Task: estimate the HSE06 result for α-B (space group No. 166).
Answer: calculated band gap 2.16 eV
In the lab, B (phase not stated) shows a band gap of 1.55 eV (298 K).

Task: estimate the rVV10 result for AgRhF4 (space group Cmmm) (remark: without LO-TO splitting).
Answer: top optical phonon 491 cm-1

Q: What does HISS give for Hg2Zn2SeTe3 (space group No. 156) (-2.4% equibiaxial strain in (10-10))?
A: The calculated band gap is 0.64 eV.

Task: estimate the HSE06 result for Ga2Al2PAs3 (space group Amm2) (remark: doubtful: it includes the strain energy of another functional's geometry).
Answer: energy of formation -0.56 eV/atom

Task: estimate the PET-MAD-S 1.6 (machine-learned potential) result for barium gold silicide (Ba2Au3Si) (space group No. 25).
Answer: shear modulus (Hill average) 23.99 GPa, Young's modulus (Hill average) 62.72 GPa, Poisson's ratio (Hill average) 0.307, longitudinal speed of sound in a polycrystal 3.115 km/s, transverse speed of sound in a polycrystal 1.644 km/s and elastic Debye temperature 180.5 K

Task: estimate the PBEsol result for intermetallic LaAu4ZnIn (space group No. 119).
Answer: density 13.47 g/cm³, mean distance to the nearest neighbour 2.799 Å, lattice constant a 7.077 Å, lattice constant c 5.451 Å and mean distance from the La site to its 20 nearest neighbours 3.468 Å

Q: What does OFR2 give for C4BiSbO6 (space group Cm)?
A: The mean electron mass is 1.40 m_e.

Q: What does r2SCAN give for In2Zn4YLaMg2 (space group No. 21)?
A: The mean distance from Y to its 16 nearest neighbours is 3.445 Å.

Q: What does MACE-MPA-0 (machine-learned potential) give for intermetallic WNi8 (space group No. 139)?
A: The shear modulus (Hill average) is 94.94 GPa, the Young's modulus (Hill average) is 247.7 GPa, the elastic constant C11 is 354.7 GPa, the elastic constant C12 is 94.51 GPa, the elastic constant C13 is 174.0 GPa and the elastic constant C33 is 308.1 GPa.

Q: What does HSE06 give for CaGeSe2 (space group No. 166)?
A: The calculated band gap is 1.99 eV.

Q: What does LDA give for Al2CaB2O7 (space group No. 155) (at 2 GPa)?
A: The mean electronic relative permittivity is 2.535, the long-wavelength refractive index (mean over directions) is 1.592 and the birefringence (extraordinary less ordinary index) is -0.077.

Q: What does r2SCAN give for copper silicide (Cu7Si) (space group No. 225) (uniaxial strain ∥ [110]: +1%, transverse dimensions constant)?
A: The density of states within about 0.2 eV of the Fermi level is 0.255 states/eV per atom, the energy relative to the unstrained cell is 0.960 meV/atom and the uniaxial stress, positive in tension is 2.633 GPa.

Task: estimate the GW (G₀W₀@r2SCAN) result for zircon-type YAsO4 (space group I41/amd).
Answer: calculated band gap 6.85 eV

Q: What does HSE06 give for titanium vanadium carbide (TiVC) (space group No. 129)?
A: The energy of formation is -0.69 eV/atom.

Task: estimate the PET-MAD-S 1.6 (machine-learned potential) result for potassium mercury tin selenide (K2HgSnSe4) (space group No. 121) (remark: without LO-TO splitting).
Answer: top optical phonon 232 cm-1

Task: estimate the r2SCAN result for ZrBaAsPO8 (space group No. 8).
Answer: energy of formation -2.74 eV/atom

Q: What does GW (G₀W₀@r2SCAN) give for zinc lead fluoride (ZnPbF6) (space group No. 148) (ε_[1-100] = +3%, uniaxial)?
A: The calculated band gap is 5.08 eV.

Task: estimate the optB88-vdW result for HfSnSSe3 (space group No. 156).
Answer: volume 25.7 Å³/atom

Task: estimate the PBEsol result for zirconium niobium tungsten carbide (ZrNbW2C2) (space group No. 6).
Answer: density of states within about 0.2 eV of the Fermi level 0.380 states/eV per atom, shear modulus (Hill average) 127.8 GPa, Young's modulus (Hill average) 327.1 GPa, Drude plasma energy (mean over directions) 3.805 eV, resistivity times mean free path, ρλ (mean over directions) 16.14 10⁻¹⁶ Ω m² and Poisson's ratio (Hill average) 0.280

Q: What does r2SCAN give for cadmium yttrium lead oxide (CdY2PbO6) (space group No. 146)?
A: The volume is 14.4 Å³/atom.

Task: estimate the r2SCAN+D3(BJ) result for ZrOHI (space group No. 166).
Answer: lowest optical phonon at the zone centre (negative if imaginary) 56.09 cm⁻¹

Q: What does r2SCAN give for Hf2N2S (space group Immm) (remark: without LO-TO splitting)?
A: The top optical phonon is 688 cm-1.

Q: What does r2SCAN give for calcium tin arsenide (CaSnAs2) (space group No. 122) (remark: without LO-TO splitting)?
A: The top optical phonon is 240 cm-1.

Task: estimate the HSE06 result for barium scandium bismuth oxide (Ba2ScBiO6) (space group No. 148) (+2% equibiaxial strain in (0001)) (remark: without LO-TO splitting).
Answer: top optical phonon 700 cm-1

Task: estimate the rev-vdW-DF2 result for MgSrBaB2S6 (space group No. 8) (+1% equibiaxial strain in (100)).
Answer: calculated smallest direct gap 1.739 eV

Task: estimate the r2SCAN result for Sc4TiO4 (space group I4/m).
Answer: density of states within about 0.2 eV of the Fermi level 0.595 states/eV per atom

Q: What does PBEsol+D3(BJ) give for Be6S5O (space group No. 157) (+1.6% biaxial (0001) strain at constant perpendicular cell length)?
A: The static permittivity is 8.0.

Task: estimate the BLYP result for intermetallic Mg2PtAg (space group No. 225).
Answer: energy of formation -0.69 eV/atom

Task: estimate the PET-OMAD-S (machine-learned potential) result for intermetallic AgAu2Al (space group No. 8).
Answer: volume 16.3 Å³/atom

Q: What does HSE06 give for In2Ge2Te7 (space group No. 227)?
A: The calculated band gap is 0.00 eV.

Task: estimate the r2SCAN result for yttrium gallium oxide (YGaO3) (space group No. 161).
Answer: longitudinal speed of sound in a polycrystal 6.474 km/s, transverse speed of sound in a polycrystal 3.552 km/s and elastic Debye temperature 526.0 K

Task: estimate the r2SCAN+rVV10 result for tin lead germanide (SnPbGe2) (space group No. 26) (+0.8% equibiaxial strain in (001)).
Answer: volume 30.2 Å³/atom